Calculated properties

Cr1 Ga1 Ge1 S5 in P1, no. 1 | r²SCAN+rVV10 (remark: the magnetic order is undecided) | net magnetization 0.38 μB/atom
Au1 Bi1 Zn2 in P21/m, no. 11, spin-paired calculation | r²SCAN+rVV10 | mass density 10.84 g/cm³ | atomization energy per atom 2.53 eV atom⁻¹ | DOS(E_F) 0.237 per eV per atom
HfOs in Pm-3m | r²SCAN | mass density 17.93 g/cm³ | formation energy ΔE_cp relative to the most competing phases -236 meV per atom | atomization energy per atom 8.01 eV atom⁻¹ | DOS(E_F) 0.13 per eV per atom
Cu2 Mo2 O5 in R-3m, no. 166 | r²SCAN | mass density 6.45 g/cm³ | formation energy ΔE_cp relative to the most competing phases 290 meV per atom | atomization energy per atom 5.05 eV atom⁻¹ | DOS(E_F) 0.36 per eV per atom
ordered Sr0.8Ca0.2O in I4/m, no. 87, (001) surface plane | r²SCAN | ionization potential (IP) 3.80 eV
Mg1 P4 Pd5 in P4/mbm, no. 127 | r²SCAN+rVV10 | mass density 7.34 g/cm³ | formation energy ΔE_cp relative to the most competing phases 51 meV per atom | atomization energy per atom 4.35 eV atom⁻¹ | DOS(E_F) 0.28 per eV per atom
Cu1 Mo2 Pt1 S6 in P-3m1, no. 164 | r²SCAN+rVV10 | volume per atom 17.4 Å3/atom
Li2Fe2Ru2O9 in Pbcn | HSE | calculated VBM–CBM gap 2.16 eV
Al2 Hf1 Nd1 in P-3m1, no. 164 | r²SCAN | mass density 7.03 g/cm³ | formation energy ΔE_cp relative to the most competing phases 43 meV per atom | DOS(E_F) 0.41 per eV per atom
Cu2 V1 W1 in P21/m, no. 11 | r²SCAN (remark: the magnetic order is undecided) | net magnetization 0.00 μB/atom
S7 Ti1 W1 Zr1 in Pm, no. 6 | r²SCAN+rVV10 | ΔE_f -1.19 eV atom⁻¹
RuSi (ruthenium monosilicide) in Pnma, no. 62 | a learned potential, on a structure that the potential relaxed and DFT didn't | V_MLIP (MLIP-relaxed geometry, not DFT-relaxed) 13.28 Å3/atom | MLIP formation energy (MLIP-relaxed structure, no DFT relaxation) -0.567 eV atom⁻¹ | MLIP energy above competing phases (MLIP-relaxed structure, no DFT relaxation) 87 meV per atom; vs experiment: RuSi (phase not stated): formation enthalpy = -67 kJ/mol (298 K)
B6O in R-3m | diffusion Monte Carlo on cohesion (with LDA's fixed nodes, against r²SCAN) | cohesive energy correction ΔE_coh from diffusion quantum Monte Carlo -0.16 eV atom⁻¹
Mn3 Mo2 W2 in P6/mmm, no. 191 | r²SCAN | volume per atom 14.2 Å3/atom
Ca7 H23 Ni20 in Cmmm, no. 65, double counting: fixed, bands: pbesol, kelvin: 600 | PBEsol+DMFT at 600 K with a fixed double counting, paramagnetic | DMFT-calculated electronic gap of the paramagnet 0.0 eV | m*/m_DFT from DMFT 1.90 | electronic specific heat coefficient γ per formula unit from dynamical mean-field theory 177.9 mJ/(mol K²) | largest long-lived local moment of the paramagnet along a single axis from dynamical mean-field theory 0.27 μB | largest DMFT instantaneous on-site magnetic moment (z component) 1.01 μB
Ga1 Mn4 Zn3 in Im-3m, no. 229 | r²SCAN | mass density 7.03 g/cm³ | formation energy ΔE_cp relative to the most competing phases 16 meV per atom | atomization energy per atom 2.65 eV atom⁻¹ | DOS(E_F) 0.53 per eV per atom
Fe12ThO20 in F23 | r²SCAN | ΔE_f -1.74 eV atom⁻¹
Co1 Fe6 Pt1 Rh1 in P-3m1, no. 164, (11-20) surface plane | r²SCAN | work function Φ 4.83 eV
Co2 Cu1 Se3 in P-3m1, no. 164 | r²SCAN+rVV10 | ΔE_f -0.23 eV atom⁻¹
Ca10Al6Si13N30 in P1 | diffusion Monte Carlo on cohesion (with LDA's fixed nodes) | DMC cohesive energy 5.58 eV atom⁻¹
As3 Ba1 Sr5 in P-1, no. 2 | r²SCAN | ΔE_f -1.11 eV atom⁻¹
As2 Ba2 Mn2 Te2 Zn1 in P-4m2, no. 115 | HSE | calculated VBM–CBM gap 1.23 eV
Ge1 Ir2 O6 in P-421m, no. 113 | r²SCAN | site magnetic moment (max.) 0.32 μB | magnetic polarization J 0.00 T | magnitude of the spin polarisation P at the Fermi energy 0.00 % | energy by which FM order is favored over the best competing order -12 meV per magnetic atom
HoCr2O5 in P21/c, double counting: following, kelvin: 600 | PBEsol+DMFT at 600 K (remark: 4f levels left out) | magnetic-ion contribution to the states at the poorer edge of that gap 66 %
Fe1 O6 Si2 Sr1 in P-1, no. 2 | r²SCAN+U | calculated E_g^dir 3.73 eV
As4 Mo5 in I4/m, no. 87 | r²SCAN | calculated VBM–CBM gap 0.00 eV
Pt2GaSe5F in P-3m1 | r²SCAN+rVV10 | net magnetization 0.00 μB/atom
Gd2SiO5 in P21/c | r²SCAN | mass density 6.77 g/cm³ | formation energy ΔE_cp relative to the most competing phases -39 meV per atom | atomization energy per atom 6.93 eV atom⁻¹; vs experiment: density = 6.7 g/cm³
Co2 Nb1 in I4/mmm, no. 139, (001) surface plane | r²SCAN+D3 | work function Φ 4.44 eV
BaZnTi2N4 in R-3m | r²SCAN | mass density 6.27 g/cm³ | formation energy ΔE_cp relative to the most competing phases 322 meV per atom | atomization energy per atom 4.98 eV atom⁻¹ | DOS(E_F) 0.24 per eV per atom
Cl1 F2 Na1 in R-3m, no. 166 | r²SCAN | volume per atom 16.8 Å3/atom
MgNi4O8 in R-3m | r²SCAN+U | shear modulus G 74 GPa | elastic modulus (E) 183 GPa